Task: estimate the r²SCAN+rVV10 result for WF6 adsorbed on fluorinated bixbyite In2O3(111), with 3.4 bridging F per nm² (coverage 0.56 per nm², intact) (remark: at best metastable, as a reacted form is lower in r2SCAN+rVV10; a bond of the surface opens).
Answer: closest bonding distance of adsorbate F to surface In 2.14 Å, closest bonding distance of adsorbate W to surface O 1.88 Å and largest-magnitude change in W-F bond length on adsorption (signed) 0.195 Å